Within DFT-LDA, Co1 Ir1 W6 in Pm$\bar{3}$, cubic is found to have a density of states within about 0.4 eV of the Fermi level of 1.119 states/eV per atom, a spin polarisation near the Fermi level of -4.49 % and a largest spin moment on one atom of 0.643 μB.
The (010) surface of LaSeBr in Pnma (4.5 Å film) was studied in DFT (PBE), where its mean distance to the nearest neighbour equals 2.964 Å, its distance between the film's outermost nuclei equals 3.092 Å and its shortest distance between two atoms equals 2.874 Å.
O4 Si1 Sn1 in C2, monoclinic was studied in DFT-LDA (remark: doubtful: it includes the strain energy of another functional's geometry), where its formation energy equals -2.3 eV/atom.
Zr substituting for Na (next to 4 Al, 4 Ge, 4 Na and 1 Si) in Na2Al2SiGe in P4mm (1 in 8) was studied in DFT (PBE), where its lattice constant a equals 4.200 Å, its lattice constant c equals 7.284 Å, its mean distance from the doped site to its 13 nearest neighbours equals 3.267 Å and its change in volume per atom equals 0.046 %.
Al5 As3 P2 in R3m, rhombohedral was studied in SevenNet-0 (machine-learned potential), where its elastic constant C44 equals 32.18 GPa, its Poisson's ratio (Hill average) equals 0.299, its Vickers hardness (empirical estimate) equals 5.404 GPa, its longitudinal speed of sound in a polycrystal equals 6.312 km/s, its transverse speed of sound in a polycrystal equals 3.381 km/s and its elastic Debye temperature equals 399.0 K.
S3 Se1 Sn2 in R$\bar{3}$m, rhombohedral was studied in GLLB-SC (remark: doubtful: the cells may differ in a second way, such as a distortion that only some of them made, so their differences needn't come from the stated change), where its calculated band gap equals 1.7 eV.
thortveitite-type In$_{2}$Si$_{2}$O$_{7}$(110) surface (film thickness 10.4 Å) was studied in HSE06@PBE, where its calculated band gap equals 4.2 eV.
When O2 Ti1 (phase not stated) is measured, the band gap is 3.0 eV (298 K). O2 Ti1 in P6$_{3}$/mmc, hexagonal was studied in GLLB-SC, where its calculated band gap equals 5.8 eV.